Computed values

With r2SCAN+rVV10, we obtain for RbKCuP in Pnma a formation energy of -0.4 eV per atom. Calculations on TlZn8Te6Se3 in P1 with r2SCAN+rVV10 yield a shear modulus of 22 GPa and a Young's modulus of 57 GPa. Calculations on copper at an interstitial site in GaAl2CrVSiO12 in P-1 with r2SCAN yield a volume that one added Cu atom takes up of 2.1 Å³ and a change of the cell's net moment with one Cu atom added of 1 μB. Calculations on SnBr2F2 in I4/mmm with rev-vdW-DF2 yield a density of 3.97 g/cm³ and an energy above competing phases of -18 meV/atom.